{"compound": "KErS2", "space_group": "R-3m", "method": "r2SCAN+rVV10 shifted to the HSE06 gap", "real part of the refractive index at 589 nm with the electric field perpendicular to c": 2.28, "n_c(589 nm)": 2.16}
{"compound": "RbUO₃Br", "space_group": "#11", "method": "r2SCAN shifted to the HSE06 gap", "refractive index at 589 nm in a direction 26° from the a axis": 1.86, "refractive index at 589 nm at 40° to the c axis": 1.90, "refractive index n_b at 589 nm": 1.99}
{"compound": "C₂₈H₃₂Br₂CuN₈O₂", "space_group": "#2", "method": "r2SCAN+rVV10 shifted to the HSE06 gap", "refractive index at 589 nm in a direction 19° from the a axis": 1.68, "refractive index for 589 nm light polarised at an angle of 37° to the b-axis": 1.71, "refractive index at 589 nm at 21° to the c axis": 1.76}
{"compound": "KAuH2", "space_group": "Pnma", "method": "r2SCAN shifted to the HSE06 gap", "refractive index n_a at 589 nm": 2.09, "refractive index n_b at 589 nm": 2.19, "n_c(589 nm)": 1.96}
{"compound": "Ca₂Ti₆O₁₁N₂", "space_group": "#8", "method": "r2SCAN shifted to the HSE06 gap", "refractive index at 589 nm at 26° to the c axis": 2.24, "refractive index n_b at 589 nm": 2.31, "refractive index at 589 nm in a direction 36° from the a axis": 2.47}
{"compound": "CaP₄", "space_group": "#14", "method": "r2SCAN shifted to the HSE06 gap", "refractive index at 589 nm in a direction 19° from the a axis": 2.92, "refractive index at 589 nm at 10° to the c axis": 3.32, "refractive index n_b at 589 nm": 3.44}
{"compound": "LiGdOSe", "space_group": "P4/nmm", "method": "r2SCAN shifted to the HSE06 gap", "real part of the refractive index at 589 nm with the electric field perpendicular to c": 2.41, "n_c(589 nm)": 2.30}
{"compound": "RbHgNpTe₃", "space_group": "#63", "method": "r2SCAN+rVV10 shifted to the HSE06 gap", "refractive index n_a at 589 nm": 3.60, "refractive index n_b at 589 nm": 2.82, "n_c(589 nm)": 3.22}
{"compound": "Mn13Al4Sb2Si2O28", "space_group": "C2/m", "method": "r2SCAN+U shifted to the HSE06 gap", "index of refraction at 589 nm for light polarized perpendicular to the ab-plane": 1.86, "refractive index n_b at 589 nm": 1.89, "refractive index n_a at 589 nm": 1.89, "experiment": "refractive index = 1.95 (katoptrite, single crystal, at 589 nm, middle principal value)"}
{"compound": "RbZnNiCl6", "space_group": "C2", "method": "r2SCAN+U+rVV10 shifted to the HSE06 gap", "refractive index at 589 nm in a direction 24° from the a axis": 1.58, "refractive index at 589 nm at 21° to the c axis": 1.77, "refractive index n_b at 589 nm": 2.31}
{"compound": "K₃NpO₄(OH)₂", "space_group": "#56", "method": "r2SCAN shifted to the HSE06 gap with spin–orbit coupling", "refractive index n_a at 589 nm": 1.74, "refractive index n_b at 589 nm": 1.78, "n_c(589 nm)": 1.68}
{"compound": "K₂Tm(CO₃)(PO₄)", "space_group": "#11", "method": "r2SCAN shifted to the HSE06 gap", "refractive index n_b at 589 nm": 1.50, "refractive index at 589 nm in a direction 13° from the a axis": 1.55, "refractive index at 589 nm at 13° to the c axis": 1.57}
{"compound": "Li₃Y₂ScTe₆", "space_group": "#12", "method": "r2SCAN shifted to the HSE06 gap with spin–orbit coupling", "index of refraction at 589 nm for light polarized perpendicular to the ab-plane": 3.12, "refractive index n_b at 589 nm": 3.59, "refractive index n_a at 589 nm": 3.60}
{"compound": "Cu₂SiTe₃", "space_group": "#43", "method": "r2SCAN+rVV10 shifted to the HSE06 gap", "refractive index n_a at 589 nm": 3.28, "refractive index n_b at 589 nm": 3.52, "n_c(589 nm)": 3.55}
{"compound": "BaSrHgSb₂", "space_group": "#36", "method": "r2SCAN shifted to the HSE06 gap with spin–orbit coupling", "refractive index n_a at 589 nm": 4.47, "refractive index n_b at 589 nm": 4.28, "n_c(589 nm)": 4.37}
{"compound": "ZnSeO4", "space_group": "Pmn21", "method": "r2SCAN shifted to the HSE06 gap", "refractive index n_a at 589 nm": 1.82, "refractive index n_b at 589 nm": 1.89, "n_c(589 nm)": 1.89}
{"compound": "PdSe₄S₂Br₂", "space_group": "#2", "method": "r2SCAN+rVV10 shifted to the HSE06 gap", "refractive index at 589 nm in a direction 16° from the a axis": 2.50, "refractive index at 589 nm at 37° to the c axis": 3.14, "refractive index at 589 nm at 57° to the c axis": 3.51}
{"compound": "Gd₂SiBr₂", "space_group": "#164", "method": "r2SCAN+rVV10 shifted to the HSE06 gap", "real part of the refractive index at 589 nm with the electric field perpendicular to c": 1.71, "n_c(589 nm)": 3.31}
{"compound": "Ca₄AsTe₂Br", "space_group": "#10", "method": "r2SCAN+rVV10 shifted to the HSE06 gap", "refractive index at 589 nm in a direction 36° from the a axis": 2.65, "refractive index n_b at 589 nm": 2.67, "refractive index at 589 nm at 17° to the c axis": 2.75}
{"compound": "RbBiSeS", "space_group": "R3m", "method": "r2SCAN shifted to the HSE06 gap with spin–orbit coupling", "real part of the refractive index at 589 nm with the electric field perpendicular to c": 4.10, "n_c(589 nm)": 3.19}
{"compound": "AgAl₂O₂(AsO₄)", "space_group": "#15", "method": "r2SCAN shifted to the HSE06 gap", "refractive index n_a at 589 nm": 1.71, "refractive index n_b at 589 nm": 1.73, "index of refraction at 589 nm for light polarized perpendicular to the ab-plane": 1.76}
{"compound": "Al₂HfO₅", "space_group": "#63", "method": "r2SCAN shifted to the HSE06 gap", "refractive index n_a at 589 nm": 1.81, "refractive index n_b at 589 nm": 1.81, "n_c(589 nm)": 1.84}
{"compound": "CeAsO₃", "space_group": "#11", "method": "r2SCAN+U shifted to the HSE06 gap", "refractive index at 589 nm at 6° to the c axis": 2.06, "refractive index n_b at 589 nm": 2.08, "refractive index nearly perpendicular to (100) at a wavelength of 589 nm": 2.11}
{"compound": "AcBiOS₂", "space_group": "#129", "method": "r2SCAN shifted to the HSE06 gap with spin–orbit coupling", "real part of the refractive index at 589 nm with the electric field perpendicular to c": 4.11, "n_c(589 nm)": 3.05}